| Crystal | Symmetry | System | Theory | Remark | Result |
|---|---|---|---|---|---|
| Sc2CuAl3 | R-3m | - | r2SCAN | without LO-TO splitting | highest phonon wavenumber at q = 0 (without LO–TO splitting) 450 1/cm |
| rhombohedral ZrS2 | R-3m | mobile holes (h⁺) | r2SCAN + spin-orbit coupling | The undoped crystal's own electrons and holes change the coefficient by 10 μV/K or more up to 10¹⁸ per cm³ at 900 K, and the second set's often at heavier doping and lower temperature too. Those values hang on the gap, and on giving electrons and holes the same relaxation time. r2SCAN usually makes a gap too narrow. HSE06 gives these bands a gap of 1.62 eV | maximum S²σ/τ at 300 K 12 ×10¹⁰ W/(m K² s); maximum S²σ/τ at 600 K 27 ×10¹⁰ W/(m K² s); maximum S²σ/τ at 900 K 48 ×10¹⁰ W/(m K² s) |